Simulation summary

C at the Σ5 (001) twist grain boundary in fcc Ir, one solute atom per 0.74 nm²
functional: PBEsol
remark: the same calculation in r2SCAN missed its lab check
energy change on moving the solute from an interstitial site in bulk Ir to the most stable segregation site: -1.14 eV